Crystal  Symmetry  System  Functional  Result
rhombohedral RbSn2As3O12  No. 148  same cell size and shape as RbSn2P3O12  DFT (r2SCAN)  average distance from each atom to its closest neighbor 1.782 angstrom; ⟨d_NN⟩ (As site, 4-fold coordination) 1.682 angstrom
Ta2NbPO10  Pm  on the lattice of Ta2NbVO10  DFT (PBE)  average distance from each atom to its closest neighbor 1.801 angstrom; ⟨d_NN⟩ (P site, 5-fold coordination) 1.768 angstrom
HfTeSe2  -  sheet, on the lattice of HfTeS2  DFT (PBE)  average distance from each atom to its closest neighbor 2.666 angstrom; thickness d from the bottommost to the topmost atom 7.147 angstrom; ⟨d_NN⟩ (Se site, 4-fold coordination) 2.715 angstrom
alpha-Si3N4  -  -1.5% biaxial (11-20) strain at constant perpendicular cell length  DFT (PBEsol)  average distance from each atom to its closest neighbor 1.716 angstrom; minimum first-shell coordination distance d_min of Si 1.707 angstrom; distance from Si to its farthest first-shell neighbor 1.737 angstrom
Sn4Ge3Si3  R3m  +1.8% shear strain between [11-20] and [0001]  DFT (PBEsol)  average distance from each atom to its closest neighbor 2.524 angstrom; minimum first-shell coordination distance d_min of Si 2.350 angstrom; distance from Si to its farthest first-shell neighbor 2.584 angstrom
rhombohedral PtFe  No. 166  shear strain of +3% between the [0001] and [1-100] directions  DFT (PBE)  average distance from each atom to its closest neighbor 2.679 angstrom; minimum first-shell coordination distance d_min of Fe 2.679 angstrom; distance from Fe to its farthest first-shell neighbor 2.736 angstrom
monoclinic Y2ScInN4  No. 8  -2.25% [100] uniaxial strain, lateral dimensions fixed  DFT (PBE)  average distance from each atom to its closest neighbor 2.307 angstrom; minimum first-shell coordination distance d_min of Sc 2.240 angstrom; distance from Sc to its farthest first-shell neighbor 2.354 angstrom
CoCrS2Br2  -  two-dimensional crystal, under an in-plane biaxial strain of +1%  DFT (PBE)  average distance from each atom to its closest neighbor 2.367 angstrom; thickness d from the bottommost to the topmost atom 5.518 angstrom; minimum first-shell coordination distance d_min of S 2.270 angstrom; distance from S to its farthest first-shell neighbor 2.394 angstrom
orthorhombic Sb2GaPAs2  No. 44  same cell size and shape as In2GaPAs2  DFT (PBEsol)  average distance from each atom to its closest neighbor 2.481 angstrom; ⟨d_NN⟩ (Sb site, 4-fold coordination) 2.657 angstrom
wurtzite SiC  -  shear strain of +0.75% between the [1-100] and [0001] directions  DFT (PBEsol)  average distance from each atom to its closest neighbor 1.883 angstrom; minimum first-shell coordination distance d_min of Si 1.882 angstrom; distance from Si to its farthest first-shell neighbor 1.898 angstrom
monoclinic InB2N3  No. 8  shear strain of +4.5% between the [100] and [010] directions  DFT (PBE)  average distance from each atom to its closest neighbor 1.567 angstrom; minimum first-shell coordination distance d_min of B 1.440 angstrom; distance from B to its farthest first-shell neighbor 1.530 angstrom
tetragonal Sr2AlBiO6  No. 123  same cell size and shape as Sr2ScBiO6  DFT (PBEsol)  average distance from each atom to its closest neighbor 2.166 angstrom; ⟨d_NN⟩ (Al site, 6-fold coordination) 2.038 angstrom